{"compound": "Cu2ZnGeO4", "space_group": "Pc, monoclinic", "method": "HSE06+D3", "computed VBM–CBM gap [eV]": 1.02}
{"compound": "crystal of GaSb grown at anion share 0 and a temperature of 700 °C, with silicon doping of 10^20.38 per cm³", "method": "VASP (PBEsol)", "remark": "in holes, at the solubility limit", "base-10 logarithm of the doping limit per cm³": 20.44}
{"compound": "Si: silicon with 1 B and 1 Sn added, and 3 Si removed, in charge state −1, structure ae9743", "method": "Our DFT code (PBEsol)", "E − E_start [eV]": -0.74}
{"compound": "TiNi2P2", "space_group": "P-3m1", "method": "r²SCAN", "average volume per atom [A^3/atom]": 13.2}
{"compound": "Ru: the Ru(0001) surface with 1 F and 2 H added, structure a8d9c0", "method": "Our DFT code (PBEsol)", "E − E_start [eV]": -3.03}
{"compound": "Cs2NaLaBr6", "space_group": "I4/m", "method": "r²SCAN", "formation energy per atom [eV/atom]": -2.13}
{"compound": "barium nickel phosphide (BaNi2P2)", "space_group": "I4/mmm, tetragonal", "system": "(001) facet, spin-paired calculation", "method": "GGA-PBE", "surface energy σ [J/m^2]": 0.66}
{"compound": "Ni2Cu5Zn4", "space_group": "I4/mmm", "method": "r²SCAN", "formation energy per atom [eV/atom]": -0.12}
{"compound": "titanium iridium platinum hydride (Ti3Ir9Pt6H2)", "space_group": "C222, orthorhombic", "system": "(010) facet", "method": "r²SCAN", "work function [eV]": 5.72}
{"compound": "thallium nickel selenide (TlNi2Se2)", "space_group": "I4/mmm, tetragonal", "system": "(001) facet, spin-paired calculation", "method": "GGA-PBE", "work function [eV]": 3.51}
{"compound": "lithium rhenium nitride (LiReN2)", "space_group": "P63/mmc, hexagonal", "method": "HSE", "computed VBM–CBM gap [eV]": 0.81}
{"compound": "AlN: AlN with 1 C, 2 Sc and 1 H added, and 2 Al and 1 N removed, in charge state +1, structure 220cf9", "method": "Our DFT code (PBEsol)", "E − E_start [eV]": -1.02}